Compound, Case, Theory, Remark, Result
"Si(100)-(2×1), with one H on each dimer atom", "C atom (in C6H10; bonded to 2 C, and to Si of the surface; one of 2 alike) of reacted 3-hexyne (inserted into a surface Si-Si bond), coverage 0.85 per nm²", HSE06 ΔSCF on r2SCAN+rVV10 geometries, other products may be lower, "core-level C 1s binding energy (from the vacuum level of the adsorbate-free surface, calibrated to one measured line) 288.50 eV"
pristine C54 TiSi2(001), "C atom (bonded to O and 2 C, and to Si of the surface) of intact adsorbed acetone, 0.64 nm⁻² coverage", PBEsol ΔSCF on r2SCAN+rVV10 geometries, "its lab check passed, but had no case like this; the thin slab distorts; the surface is metastable, as it has a lower form", "core-level C 1s binding energy (from the Fermi level, calibrated to one measured line) 285.82 eV"
adsorbate-free Co (0001) facet, "C atom (bonded to 3 H and Si; one of 2 alike) of intact adsorbed SiMe2(NMe2)2, 1.19 nm⁻² coverage", r2SCAN ΔSCF on r2SCAN+rVV10 geometries, "its lab check passed, but had no case like this; the hole is probably overscreened in this small cell", "core-level C 1s binding energy (from the Fermi level, calibrated to one measured line) 284.66 eV"
clean α-Al2O3(0001) surface, "C atom (in CH3; bonded to 3 H, and to Al of the surface) of reacted SiHMe3 (split into C2H7Si (on Al and O) and CH3 (on Al)), 0.73 nm⁻² coverage", r2SCAN ΔSCF on r2SCAN+rVV10 geometries, "its lab check passed, but had no case like this; other products may be lower", "core-level C 1s binding energy (from the vacuum level of the adsorbate-free surface, calibrated to one measured line) 288.12 eV"
"silylated SiO2 (α-cristobalite, (101) face) with 2.4 –OSi(CH₃)₃ and 2.4 residual OH per nm²", "C atom (in C5H2F6O2; bonded to 3 F and C; one of 2 alike) of reacted hexafluoroacetylacetone (enol) (turned into C6H5F6O2 (with CH3 from the slab, on Si)), 0.61 nm⁻² coverage", HSE06 ΔSCF on r2SCAN+rVV10 geometries, "its lab check passed, but had no case like this; one of several forms of this termination; other products may be lower", "core-level C 1s binding energy (from the vacuum level of the adsorbate-free surface, calibrated to one measured line) 297.49 eV"
"amorphous Si3N4 (NH2: 4.3 nm⁻², NH: 4.3 nm⁻²)", "C atom (in C7H6O; bonded to H, O and C, and to N of the surface) of reacted benzaldehyde (inserted into a surface Si-N bond), 0.86 nm⁻² coverage", PBEsol ΔSCF on r2SCAN+rVV10 geometries, "its lab check passed, but had no case like this; one small patch, and a learned potential made the glass; the surface is metastable, as it has a lower form; other products may be lower", "core-level C 1s binding energy (from the vacuum level of the adsorbate-free surface, calibrated to one measured line) 291.84 eV"
adsorbate-free Ru (0001) facet, "C atom (in C2H6N; bonded to 3 H and N; one of 2 alike) of the adsorbed product of the step SiMe3(NMe2) → SiMe3* + NMe2*, 0.99 nm⁻² coverage", RPBE ΔSCF on r2SCAN+rVV10 geometries, "its lab check passed, but had no case like this; the product may have lower forms", "core-level C 1s binding energy (from the Fermi level, calibrated to one measured line) 285.08 eV"
OH-covered 4H-SiC (0001) face (one OH per topmost silicon atom), "C atom (bonded to 3 H and O; one of 4 alike) of intact adsorbed Hf(OMe)4, 1.02 nm⁻² coverage", PBEsol ΔSCF on r2SCAN+rVV10 geometries, "its lab check passed, but had no case like this; an idealized termination", "core-level C 1s binding energy (from the vacuum level of the adsorbate-free surface, calibrated to one measured line) 290.53 eV; core-level C 1s binding-energy shift (relative to the substrate's own line) 2.67 eV"
adsorbate-free Mo (110) facet, "C atom (in C8H24N4Ta; bonded to 3 H and N; one of 8 alike) of the adsorbed product of the step Ta(NMe2)5 → Ta(NMe2)4* + NMe2*, 0.89 nm⁻² coverage", RPBE ΔSCF on r2SCAN+rVV10 geometries, "its lab check passed, but had no case like this; the product may have lower forms; the hole is probably overscreened in this small cell; a charge-transfer final state, so the main line may lie higher", "core-level C 1s binding energy (from the Fermi level, calibrated to one measured line) 286.46 eV"
"hydroxylated monoclinic HfO2(-111), with 2.3 terminal OH and 2.3 bridging OH per nm²", "C atom (bonded to 2 H, C and Ga; one of 2 alike) of intact adsorbed GaEt3, coverage 0.76 per nm²", HSE06 ΔSCF on r2SCAN+rVV10 geometries, "its lab check passed, but had no case like this", "core-level C 1s binding energy (from the vacuum level of the adsorbate-free surface, calibrated to one measured line) 288.31 eV"
clean NiSi(010) slab (Miller indices referred to the Pnma cell with b shortest), "C atom (bonded to H and 2 C, and to Ni of the surface) of intact adsorbed hexafluoroacetylacetone (enol), 0.89 nm⁻² coverage", r2SCAN ΔSCF on r2SCAN+rVV10 geometries, "its lab check passed, but had no case like this; the thin slab distorts; the surface is metastable, as it has a lower form", "core-level C 1s binding energy (from the Fermi level, calibrated to one measured line) 284.68 eV"
(111) surface of TiN with a full oxygen overlayer where the next nitrogen layer would lie and hydrogen on every third oxygen atom, "C atom (in C4HF5, which has no bond to the surface; bonded to 2 C and F) of reacted hexafluorobutadiene (split into C4HF5 (with H from the slab, with no bond to the surface) and HF (with H from the slab, with no bond to the surface)), 1.08 nm⁻² coverage", r2SCAN ΔSCF on r2SCAN+rVV10 geometries, "its lab check passed, but had no case like this; an idealized termination; other products may be lower; a charge-transfer final state, so the main line may lie higher", "core-level C 1s binding energy (from the Fermi level, calibrated to one measured line) 287.36 eV"
"Ge(100)-(2×1), with one H on each dimer atom", "C atom (in C9H24HfN3; bonded to 3 H and N; one of 3 alike) of the adsorbed product of the step Ge-H* + Hf(NEtMe)4 → Ge-Hf(NEtMe)3* + HNEtMe, coverage 0.78 per nm²", PBEsol ΔSCF on r2SCAN+rVV10 geometries, "its lab check passed, but had no case like this; the product may have lower forms", "core-level C 1s binding energy (from the vacuum level of the adsorbate-free surface, calibrated to one measured line) 290.07 eV"
bare Rh(111), "C atom (bonded to O and Co, and to Rh of the surface; one of 2 alike) of intact adsorbed dicobalt hexacarbonyl tert-butylacetylene, coverage 1.01 per nm²", r2SCAN ΔSCF on r2SCAN+rVV10 geometries, "its lab check passed, but had no case like this; at best metastable, as a reacted form is lower", "core-level C 1s binding energy (from the Fermi level, calibrated to one measured line) 285.53 eV"
gaseous bis(cyclopentadienyl)strontium (SrCp2), "C atom (bonded to H, 2 C and Sr; one of 10 alike), gas phase, single molecule", PBEsol ΔSCF on r2SCAN+rVV10 geometries, "its lab check passed, but lacked some of these elements", "core-level C 1s binding energy (from the vacuum level, calibrated to one measured line) 289.61 eV; core-level C 1s binding-energy shift (relative to C bonded to 4 H in gaseous CH4) -1.23 eV"
bare Ir(111), "C atom (in CH3Ga; bonded to 3 H and Ga) of reacted GaMe3 (split into CH3Ga (on Ir) and 2 × CH3 (on Ir)), coverage 0.98 per nm²", r2SCAN ΔSCF on r2SCAN+rVV10 geometries, "its lab check passed, but had no case like this; other products may be lower", "core-level C 1s binding energy (from the Fermi level, calibrated to one measured line) 283.53 eV"